Computed values

[DFT (PBEsol)] tetragonal CoRuHfSc in P4mm, no. 99: density of states within about 0.4 eV of the Fermi energy = 0.450 states/eV per atom, largest on-site spin moment = 0.000 μB
[MACE-MPA-0 (machine-learned potential)] (100)-oriented tetragonal Y4SiGeS2 surface in I-4m2, no. 119, film 11.3 angstroms in thickness: surface energy per unit area = 0.8 J m⁻²
[MACE-MPA-0 (machine-learned potential)] orthorhombic NiCrCaP2 in F222, no. 22: cell volume per atom = 16 Å³ per atom
[HSE12s] orthorhombic AlOCl in Pca21, no. 29: calculated smallest valence-to-conduction band gap at the same k-point = 5.830 eV, hole effective mass (harmonic mean over directions) = 1.677 m0
[r2SCAN+D3(BJ)] TiNbSi in P-62m, (10-10) surface, 11.7 Å film: surface energy per unit area = 3.1 J m⁻²
[TM] rhombohedral Al12NiCu in R-3, no. 148: cell volume per atom = 15 Å³ per atom
[TASK] SbTeCl in P3m1, sheet, 2 layers: hole effective mass (harmonic mean over directions) = 1.218 m0
[hybrid DFT (HSE06)] cubic AuTi3C in Pm-3m, no. 221, Hf_{Ti} center, 1 out of 21: density of states within about 0.4 eV of the Fermi energy = 0.312 states/eV per atom